Simulation summary

We ran harmonic transition-state theory on RPBE//rev-vdW-DF2 on the surface reaction CHCCHCH(O)CCHC_ads → CHCCH(O)CHCCH_ads + C_ads over Rh(100) and found that its 200 °C forward rate constant, log10(k/s⁻¹) is 2.6, its 300 °C forward rate constant, log10(k/s⁻¹) is 4.5, its 400 °C forward rate constant, log10(k/s⁻¹) is 5.8 and its log10(k_rev/s⁻¹) at 300 °C, per site at unit coverages is -3.0.
When the reaction Si3H8* + F* → SiH3SiH2SiH2* + HF* on Si-terminated PtSi(011) (axes b < a < c) precovered with 5.1 F per nm² (1.58 nm² cell) is calculated with harmonic transition-state theory on rev-vdW-DF2 (remark: this method missed its lab check on clean surfaces' barriers; it may split as it lands; the surface itself rearranges), the log10 of the forward rate constant in site⁻¹ s⁻¹ at 200 °C and unit coverages is -7.7, the log10 of the forward rate constant in site⁻¹ s⁻¹ at 300 °C and unit coverages is -4.1 and the log10 of the forward rate constant in site⁻¹ s⁻¹ at 400 °C and unit coverages is -1.6.
When the reaction MoH2(cyclo[C(CH2CH2)CHCHCHCH])(EtCp)* → MoH2(EtCp)* + cyclo[C(CH2CH2)CHCHCHCH]* on Mo(110) is calculated with harmonic transition-state theory on RPBE//rev-vdW-DF2 (remark: an adsorbate's ring lies on the surface, and has nearly left its metal), the 200 °C forward rate constant, log10(k/s⁻¹) is 9.6, the 300 °C forward rate constant, log10(k/s⁻¹) is 10.2 and the 400 °C forward rate constant, log10(k/s⁻¹) is 10.7.
When the reaction W(cyclo[CCHCHCHCH])(Cp)* → W(Cp)* + cyclo[CCHCHCHCH]* on W(110) is calculated with harmonic transition-state theory on optB88-vdW//rev-vdW-DF2 (remark: the same calculation in rev-vdW-DF2 missed its lab check on barriers; an adsorbate's ring lies on the surface, and has nearly left its metal), the 200 °C forward rate constant, log10(k/s⁻¹) is 3.2, the 300 °C forward rate constant, log10(k/s⁻¹) is 4.9 and the 400 °C forward rate constant, log10(k/s⁻¹) is 6.1.
We ran harmonic transition-state theory on optB88-vdW//rev-vdW-DF2 on the reaction Ir(cod)(Cp)* → Ir(cyclo[CCHCHCHCH])(cod)* + H* on Ir(111) precovered with 7.4 O per nm² (1.61 nm² cell, cod: 1,5-cyclooctadiene) (remark: the same calculation in rev-vdW-DF2 missed its lab check on clean surfaces' barriers; the barrier may be too high, as the path starts above the reactants' lowest state; may be too fast, as any rise to the separated fragments isn't counted) and found that its 200 °C forward rate constant, log10(k/s⁻¹) is 4.7, its 300 °C forward rate constant, log10(k/s⁻¹) is 6.2 and its 400 °C forward rate constant, log10(k/s⁻¹) is 7.3.
When the reaction AlH3(N(CH3)3)* → AlH3* + N(CH3)3* on Al-terminated RuAl(100) precovered with 22.3 Ru per nm² (1.07 nm² cell) is calculated with harmonic transition-state theory on rev-vdW-DF2 (remark: this method missed its lab check on clean surfaces' barriers; a bond is so stretched that an adsorbate may be little more than its pieces; the program warned about an electronic state; a pose with a barely broken bond is lower; an adsorbed state may be short-lived; it may split as it lands; the layer has a lower arrangement that the search missed; the layer is metastable; may be too fast, as any rise to the separated fragments isn't counted), the 200 °C forward rate constant, log10(k/s⁻¹) is -4.4, the 300 °C forward rate constant, log10(k/s⁻¹) is -1.4 and the 400 °C forward rate constant, log10(k/s⁻¹) is 0.8.
When the reaction Al(EtCp)* → Al* + (EtCp)* on Al-terminated NiAl(100) is calculated with harmonic transition-state theory on rev-vdW-DF2 (remark: this method missed its lab check on barriers; an adsorbate's ring lies on the surface, and has nearly left its metal; the barrier may be far too high, as the path may not begin at the reactant's lowest pose), the 200 °C forward rate constant, log10(k/s⁻¹) is 8.2, the 300 °C forward rate constant, log10(k/s⁻¹) is 9.3 and the 400 °C forward rate constant, log10(k/s⁻¹) is 10.0.
When the reaction MoH2Cp2* → MoH2(cyclo[CCHCHCHCH])(Cp)* + H* on Si-terminated tetragonal MoSi2(112) precovered with 4.8 I per nm² (1.65 nm² cell) is calculated with harmonic transition-state theory on optB88-vdW//rev-vdW-DF2 (remark: the same calculation in rev-vdW-DF2 missed its lab check on clean surfaces' barriers; the surface itself rearranges; the layer rearranges into a higher form than its reference, and a lower one may exist; may be too fast, as any rise to the separated fragments isn't counted), the 200 °C forward rate constant, log10(k/s⁻¹) is 3.2, the 300 °C forward rate constant, log10(k/s⁻¹) is 4.8 and the 400 °C forward rate constant, log10(k/s⁻¹) is 5.9.
We ran harmonic transition-state theory on optB88-vdW//rev-vdW-DF2 on SiBr₂N(CH₃)₂* dissociation into N(CH₃)₂* + SiBr₂* on ScSi(010) with a mixed Sc/Si termination (c < a < b) (remark: the same calculation in rev-vdW-DF2 missed its lab check on barriers; only an estimate, as no saddle converged; further bonds break past the saddle) and found that its 200 °C forward rate constant, log10(k/s⁻¹) is 7.0, its 300 °C forward rate constant, log10(k/s⁻¹) is 8.1, its 400 °C forward rate constant, log10(k/s⁻¹) is 8.8 and its log10(k_rev/s⁻¹) at 300 °C, per site at unit coverages is 1.8.
When the reaction Ru(dmpd)* → Ru* + dmpd* on Ru(10-15) precovered with 13.3 O per nm² (1.35 nm² cell, dmpd: 2,4-dimethylpentadienyl) is calculated with harmonic transition-state theory on RPBE//rev-vdW-DF2 (remark: the surface itself rearranges; the layer rearranges into a higher form than its reference, and a lower one may exist; the search may have missed a lower arrangement of the layer; only an estimate, as no saddle converged), the 200 °C forward rate constant, log10(k/s⁻¹) is -15.3, the 300 °C forward rate constant, log10(k/s⁻¹) is -10.3 and the 400 °C forward rate constant, log10(k/s⁻¹) is -6.8.
We ran harmonic transition-state theory on RPBE//rev-vdW-DF2 on the reaction Ti(N(CH3)2)3(Cp)* → Ti(N(CH3)2)3* + (Cp)* on N/Ti-terminated TiN(100) (remark: the saddle is mainly another motion than the bond's breaking; the reactant is unbound in this method, so this means little) and found that its 200 °C forward rate constant, log10(k/s⁻¹) is 8.7, its 300 °C forward rate constant, log10(k/s⁻¹) is 9.6 and its 400 °C forward rate constant, log10(k/s⁻¹) is 10.2.
We ran harmonic transition-state theory on rev-vdW-DF2 on the reaction AlH2(hfac)* → AlH(hfac)* + H* on Al/Cu-terminated η2-CuAl(001) (axes b < c < a) (hfac: hexafluoroacetylacetonate) (remark: this method missed its lab check on barriers) and found that its 200 °C forward rate constant, log10(k/s⁻¹) is 7.3, its 300 °C forward rate constant, log10(k/s⁻¹) is 8.4, its 400 °C forward rate constant, log10(k/s⁻¹) is 9.1, its log10(k_rev/s⁻¹) at 300 °C, per site at unit coverages is 8.6 and its base-10 logarithm of the reactive sticking coefficient at 300 °C is 0.0.